Simulation summary

Task: estimate the r2SCAN result for FeAsP (space group Pmn21) (calculated at 300 K).
Answer: frequency at 50% cumulative lattice thermal conductivity 130 1/cm and frequency at 90% cumulative lattice thermal conductivity 267 1/cm

Q: What does r2SCAN give for rutile-type PdF2 (space group P42/mnm) (calculated at 300 K)?
A: The frequency at 50% cumulative lattice thermal conductivity is 69 1/cm and the frequency at 90% cumulative lattice thermal conductivity is 147 1/cm.

Q: What does r2SCAN give for Ag2CdSiTeS3 (space group Cm) (calculated at 300 K)?
A: The frequency at 50% cumulative lattice thermal conductivity is 22 1/cm and the frequency at 90% cumulative lattice thermal conductivity is 82 1/cm.

Task: estimate the r2SCAN result for LaRhIrO6 (space group P-31c) (calculated at 300 K).
Answer: frequency at 50% cumulative lattice thermal conductivity 63 1/cm and frequency at 90% cumulative lattice thermal conductivity 172 1/cm